Within PBEsol, Ag_Pd in Ti₂Pd₂Ni₂InAl (space group P4̄m2, No. 115) (on 1 of 8 sublattice sites) is found to have a density of states within about 0.4 eV of the Fermi level of 0.745 states/eV per atom.
Sc₂RhGa₃ (101̄0) (space group P6₃/mmc, No. 194) (film thickness 4.5 Å) was studied in HSE12s, where its density of states within about 0.2 eV of the Fermi level equals 0.506 states/eV per atom.
Co₂PtNi₂ (001) (space group C2/m, No. 12) (film thickness 8.1 Å) was studied in HSEsol (remark: doubtful: the run may have ended in a false, metastable or unconverged electronic or spin state), where its net magnetic moment equals 1.38 μB/atom.
Within SOGGA, In₄GaN₅ (100) (space group Imm2, No. 44) (film thickness 6.9 Å) (remark: doubtful: it includes the strain energy of another functional's geometry) is found to have a surface energy of 1.48 J/m2.
Within PBEsol, Ti₆RuCu₅ (010) (space group Cmm2, No. 35) (film thickness 6.5 Å) is found to have a surface energy of 1.91 J/m2.
Within PBEsol, a neutral Si vacancy (site 2 of 6) in Sn3GeSi6 (space group Cm) (30-atom cell, from the pure elements) (remark: doubtful: a label or description may not fit the structure that was computed) is found to have a formation energy of 1.24 eV.
Nb₆Mo₅Ge (001) (space group Immm, No. 71) (film thickness 13.5 Å) was studied in HSE06, where its calculated band gap equals 0.00 eV.
Sr_Mo (site 1 of 2) in molybdenum mononitride (space group P6₃/mmc, No. 194) (on 1 of 16 sublattice sites) was studied in AM05 (remark: doubtful: it includes the strain energy of another functional's geometry), where its substitution energy equals 2.21 eV.